{"formula": "clean W(110) surface", "case": "reaction HfCp(NMe2)3 → Hf(C5H5)(NMe2)2* + NMe2* (HfCp(NMe2)3 = (cyclopentadienyl)tris(dimethylamido)hafnium) at a full inhibitor layer of butyl(dimethylamino)dimethylsilane (bound by SiMe2(nBu)(NMe2) → SiC8H20N* + ½ H2; 2.0 per nm²), less one molecule per cell,, in-plane cell area 1.48 nm², pressure of the gas 10 Pa", "xc": "transition-state theory on optB88-vdW//r2SCAN+rVV10", "remark": "not checked against measurements; from a constrained structure, not a true saddle; other bonds change too; the top may be a constrained point on the way into the layer; with estimated vibrations", "base-10 logarithm of the per-site net rate in s⁻¹ at 150 °C, assuming no competing reactions": -6.8, "base-10 logarithm of the per-site net rate in s⁻¹ at 250 °C, assuming no competing reactions": -6.8, "base-10 logarithm of the per-site net rate in s⁻¹ at 350 °C, assuming no competing reactions": -6.9}
{"formula": "single K atom inserted into an organosilicate glass network (SiCOH) with a 2:3 ratio of methyl groups to Si atoms", "case": "for q = +1, averaged over cells with only the lowest-energy site of each counted", "xc": "DFT (r2SCAN)", "remark": "this method missed its lab check; the glass is a bond-switching model", "NN distance around K [Å]": 2.73}
{"formula": "a stack of α-In2Se3-type In2S3 (fourfold side down), α-In2Se3-type In2S3 (fourfold side up) and α-In2Se3-type In2S3 (fourfold side up) (bottom to top) in AbBcA BaCcB CbAaC stacking", "case": "sites lettered from the bottom, anions in capitals", "xc": "DFT (LDA)", "remark": "not checked against measurements", "lattice const. (fixed to the 1L value) [Å]": 3.824}
{"formula": "reaction Ti(C6H6)2(g) + 3 Al(CH3)3(g) + 9/2 H2(g) → Al3Ti(s) + 2 C6H6(g) + 9 CH4(g)", "xc": "CCSD(T) with measured sublimation enthalpies and rev-vdW-DF2's formation energy of the solid", "enthalpy change of the reaction at 298 K [eV]": -6.66}
{"formula": "Ag(111) whose terrace holds 0.9 Cl atoms per nm²", "case": "etch step *Ag + *Cl → AgCl(g) (the Ag is an adatom, and takes Cl from the terrace), surface unit cell of 1.15 nm²", "xc": "RPBE//r2SCAN+rVV10", "remark": "not checked against measurements; the saddle may be that of another motion", "reaction barrier [eV]": 0.05, "reverse barrier height referenced to the adsorbed products [eV]": 0.02, "max_(i<j) (Ej − Ei) along the reaction path, including desorption [eV]": 1.08}
{"formula": "4H-silicon carbide", "case": "Si monovacancy neighboring substitutional Mg on the Si site (V_{Si}–Mg_{Si}), 4H polytype, charge +1, spin 3/2, on the quasi-cubic site of Si and the quasi-cubic site of Si, about C1 symmetry, nucleus: C with 3 Si at 1.84 to 1.86 Å, with the most spin, mean of 2 alike", "xc": "r2SCAN on HSE06 geometries", "remark": "a state with opposed spins is lower; the ground state is unsure; in a test radical the isotropic part was over 25% off the all-electron value", "¹³C isotropic hyperfine parameter a_iso [MHz]": 53.1, "b(¹³C) (where A∥ = a + 2b) [MHz]": 21.3}
{"formula": "rutile-structured TiO2 with 1 boron substituted for titanium and 1 interstitially incorporated hydrogen per 8 formula units", "case": "most stable configuration found, cell and ions fully relaxed, P1 symmetry, ideal rutile axes (a ≤ b)", "xc": "DFT-PBEsol", "remark": "the same calculation in r2SCAN+rVV10 missed its lab check; the cell is polar, so this may be a frozen ferroelectric's response; undoped rutile TiO2 comes out much too soft", "soft TO mode frequency for E ∥ a [1/cm]": 82, "soft-mode frequency along the b axis [1/cm]": 82, "soft-mode frequency along the c axis [1/cm]": 143, "Δε_soft/ε_ion along a": 0.24, "Δε_soft/ε_ion along b": 0.16, "soft-mode fraction of the ionic dielectric constant along c": 0.22}
{"formula": "cubic indium phosphide", "sg": "F-43m, No. 216", "case": "Al interstitial (Al_{i}), in the most stable geometry along its diffusion pathway", "xc": "DFT-PBEsol", "remark": "the same calculation in r2SCAN missed its lab check", "principal value of the isotropic elastic dipole tensor, P, for q = +3 and EF = E_VBM (positive = expansive) [eV]": 10.2}
{"formula": "hydroxylated monoclinic ZrO2(-111) surface (4.5 bridging OH/nm²)", "case": "surface Zr atom (bonded to 7 O, and to O of the adsorbate; 1.5 Å below the adsorbate-free surface's top heavy atom) beside reacted tBuCOOH (split into C5H9O2 (on Zr) and H (on O)), surface coverage 0.75 nm⁻²", "xc": "r2SCAN ΔSCF on r2SCAN+rVV10 geometries", "remark": "its lab check passed, but had no case like this; its calibration, in a metal, may not carry over; other products may be lower; less sure for a transition metal in a compound", "Zr 3d5/2 binding energy (referenced to the vacuum level of the adsorbate-free surface, calibrated to one measured line) [eV]": 186.66}
{"formula": "gas-phase reaction Si(CH3)3(NHSi(CH3)3) + SiH(NH2)3 → SiH(CH3)3 + Si(CH3)3(NHSi(NH2)3)", "case": "second reactant: a molecular model of a hydride on nitride; surface modeled: silicon nitride", "xc": "ωB97M-V//ωB97X-D3(BJ)", "remark": "not checked against measurements", "H(TS) − H(separated reactants) at 298 K on the singlet (S = 0) surface [kJ/mol]": 128.0}
{"formula": "H2O/hydroxylated bixbyite In2O3(111), bridging OH density 3.4 nm⁻²", "case": "adsorbed as the whole molecule, 0.56 per square nanometre", "xc": "r2SCAN+rVV10", "energy cost of deforming the surface to its adsorbed geometry [eV]": 0.18, "adsorbate preparation energy [eV]": 0.10, "interaction energy of the strained adsorbate and surface in the distortion/interaction analysis [eV]": -1.43, "non-local van der Waals contribution to the adsorption energy [eV]": -0.13, "adsorption-induced change in zero-point energy [eV]": 0.11, "highest-frequency harmonic mode of the adsorbate [1/cm]": 3740}
{"formula": "isolated neutral Co–Br diatomic system", "case": "lowest state found, head-on (180° c.m. scattering), c.m. energies", "xc": "scalar-relativistic PBE0", "remark": "not checked against measurements", "closest-approach distance at 1000 eV [Å]": 0.570, "closest-approach distance at 3000 eV [Å]": 0.396}
{"formula": "a-In–Ga–Zn–O with cation ratio In:Ga:Zn = 1:2:1", "case": "O atom (neighbours Ga at 1.85 Å (which has 4 O), Ga at 1.85 Å (4 O), Ga at 2.04 Å (6 O); 2.68 Å from the defect) at an O vacancy (charge +2; the missing O was bonded to 2 In and 1 Ga; nearest metals In at 2.4 Å, Ga at 2.6 Å, Ga at 2.8 Å, In at 3.0 Å and Ga at 3.2 Å), 1 eV broadening applied, energy calibrant: measured ZnO peak", "xc": "r2SCAN with half a core hole", "remark": "not checked against measurements; a learned potential made the glass", "cross section at the 1st of 2 maxima in the O K-edge NEXAFS spectrum [Mb]": 1.75, "O K-edge XAS intensity at the top of peak 2 of 2 (as a cross section) [Mb]": 0.74}
{"formula": "the transition state in the aqueous cleavage of the Si-Si bond of SiH2(SiH3)-SiH3 (a cluster model of silicon) by acid hydrolysis with H3O⁺", "case": "3 further explicit waters, etchant at 1 mol/L, direct path with no adduct; at this point: Si-O forms, Si-Si breaks and 2 H transfers", "xc": "B3LYP-D4/C-PCM", "Si–Si distance to the leaving group [Å]": 2.982, "imag. freq. (abs. value) [1/cm]": 908, "internuclear distance of the nascent Si–O bond [Å]": 1.842, "∠(forming bond, bond to LG) [deg]": 169}
{"formula": "Si0.5Ge0.5(100)-(2×1), with one H on each dimer atom", "case": "reaction PH3 → PH2* + H* (opening one of the surface's Si-Ge bonds), 1.22 nm² cell", "xc": "r2SCAN+rVV10", "remark": "this method missed its lab check on barriers; one random arrangement of the alloy", "energy barrier with respect to the adsorbed state [eV]": 1.61, "ΔETS (vs. separated reactants) [eV]": 1.38}
{"formula": "molecular O2 at an interstitial site in a-Ga2O3", "case": "charge -2, as a peroxide ion, with O bonded to Ga at 1.95 Å, Ga at 1.97 Å, and O bonded to Ga at 1.87 Å, Ga at 1.93 Å", "xc": "DFT (r2SCAN)", "remark": "a learned potential made the glass", "r(O–O) [Å]": 1.448, "wavenumber of the highest harmonic normal mode of the defect in a frozen host [1/cm]": 943, "mean q_Bader of that O [e]": -0.71}